amorphous InGaZnO4 of low density (5.53 g/cm³), H atom (neighbours In at 1.82 Å (which has 4 O), In at 1.95 Å (5 O); nearest O at 2.85 and 2.93 Å) at an O vacancy holding one H (charge +1; as H on metal; the missing O was bonded to 2 In and 1 Ga; nearest metals In at 2.1 Å, In at 2.2 Å, Ga at 2.9 Å, Zn at 3.8 Å and Zn at 4.1 Å) | LAK on r2SCAN geometries (remark: such values missed their lab check, which had only other elements; a learned potential made the glass) | ²H quadrupole coupling constant C_Q 0.070 MHz | electric-field-gradient (EFG) asymmetry η 0.17